We ran transition-state theory on r²SCAN+rVV10 on the reaction SiMe3Cl → SiMe3* + Cl* (dissociative adsorption) on bare Si(100), with buckled dimers (p(2×2)) (1.18 nm² cell) (remark: this method missed its lab check on barriers) and found that its log10 r (r in s⁻¹ per free site), from the gas phase at 1 Torr and 100 °C is 3.7, its log10 r (r in s⁻¹ per free site), from the gas phase at 1 Torr and 200 °C is 3.0, its log10 r (r in s⁻¹ per free site), from the gas phase at 1 Torr and 300 °C is 2.5, its log10 r (r in s⁻¹ per free site), from the gas phase at 1 Torr and 400 °C is 2.2, its base-10 logarithm of the rate constant (s⁻¹) at 100 °C, with the adsorbed state as the initial state is 6.9 and its base-10 logarithm of the rate constant (s⁻¹) at 200 °C, with the adsorbed state as the initial state is 7.9.